1. Sr2ThLi2Te5 [C2/m]: SevenNet-l3i5 (machine-learned potential) incompressibility 29 GPa
2. CaScAu2Ga2 [P-3m1]: DFT-HSE06 calculated bandgap energy 0.00 eV
3. Li3PTe4 [P-43m]: MVS orientationally averaged effective hole mass (harmonic average) 1.452 m₀
4. YCu2Al3 [P6/mmm], +1.5% shear strain between [0001] and [11-20]: DFT-r2SCAN frequency of the lowest Γ-point optical mode (negative values denote imaginary frequencies) 125.7 cm^-1